Formula & Symmetry & Case & Functional & Remark & Computed band gap [eV] \\
\hline
Sr₂IrCdIn & Cm & - & r2SCAN & - & 0.00 \\
BaCdO₂ (001) & Pnma & thickness t = 17.9 Å & PBEsol & - & 1.26 \\
FePt₈ (100) & I4/mmm & thickness t = 8.3 Å & r2SCAN & - & 0.00 \\
W₃ZrS₆Te₂ & Imm2 & - & rev-vdW-DF2 & - & 0.00 \\
Rb₂ReI₆ (111) & Fm-3m & thickness t = 6.5 Å & HSE06 & not the ground state & 2.32 \\
Sc₂AsTe (11-20) & R-3m & thickness t = 13.8 Å & PBEsol & - & 0.00 \\
Zr5In & Cmmm & (010) surface, 20.4 Å film & HISS & - & 0.00 \\
RbKCl4 & P-1 & - & evGW0@r2SCAN & - & 5.78 \\
Sc5Fe & C2/m & - & vdW-DF-C09 & - & 0.00 \\
CdC₄N₂H₄Cl₂ & C2/m & - & HISS & - & 4.45 \\
ZnAlInSiN₄ & I-4 & - & HSE06 & - & 3.48 \\
VW₄Si₃ & I4/mcm & - & HSE06 & - & 0.00 \\
CoAg3Zn4 & P4/mmm & (110) surface, 6.0 Å film & HSE06 & - & 0.00 \\
AgAuO₃ & Cc & - & mBJ & - & 1.47 \\
Pt₇Pd₂ (0001) & P-31m & thickness t = 6.8 Å & HISS & - & 0.00 \\
Au₂Ag₃ & - & film with its surfaces parallel to the (0001) planes, ~12 Å slab cut parallel to {111} of the cubic parent structure, with Cu occupying the outermost Ag sites & HSE06 & - & 0.00 \\
NbSeI (110) & F-43m & thickness t = 9.4 Å & r2SCAN+SOC & doubtful: the gap is so narrow that the bands may be crossed or inverted & 0.03 \\
La₂TiZnBi₂O₂ & P-4m2 & - & r2SCAN & - & 0.00 \\
Y4AgZn & P4/mmm & - & PBEsol & - & 0.00 \\
Cs₄Ga₂H₈ClF & I4/mmm & - & DD-r2SCANH & - & 3.17 \\
Hf2TaS4Se2 & C2/m & sheet, 3 layers & HSE06+D3(BJ) & - & 0.00 \\
CdHgMg₄S₄Se₂ & Pm & - & HSE06 & - & 1.99 \\
NpFe2Si2 & I4/mmm & (100) surface, 7.8 Å film & r2SCAN & doubtful: the cell isn't fully relaxed & 0.00 \\
Mg2C & Fm-3m & - & r2SCAN & - & 1.11 \\